Crystal & Symmetry & Case & Functional & Remark & Result \\
\hline
PdSb$_{3}$ & Im-3, No. 204 & - & PBEsol & - & ν$_{H}$ 0.345; v$_{L}$ (polycrystal) 3.954 km s⁻¹; shear sound speed (polycrystalline) 1.923 km s⁻¹; θ$_{D}$ from the mean sound velocity 216.7 K \\
TaNbB2 & Amm2 & - & PBEsol & - & longest Ta bond length in the first coordination shell 2.557 Å \\
Pb$_{2}$SrTi$_{3}$O$_{9}$ & Amm2, No. 38 & - & mBJ & - & electron effective mass m* 0.99 m_e \\
Rh$_{4}$PbAs & R-3m, No. 166 & - & PET-OMat-S (machine-learned potential) & without LO-TO splitting & top zone-centre optical mode 279 cm⁻¹ \\
InGaSSe & R3m, No. 160 & +1.5% uniaxial strain parallel to [11-20] & HSE06@PBE & - & calculated band gap 1.41 eV \\
In4Se3S & P3m1 & - & rev-vdW-DF2 & - & E$_{f}$ -0.52 eV atom⁻¹ \\
WMo$_{3}$N$_{2}$ & C2/m, No. 12 & under biaxial strain of +2% in the (010) plane & LDA & - & mean atomic volume 12.1 A^3/atom \\
CaNi$_{2}$Ge$_{2}$ & I4/mmm, No. 139 & - & PBEsol & - & mean atomic volume 16.1 A^3/atom \\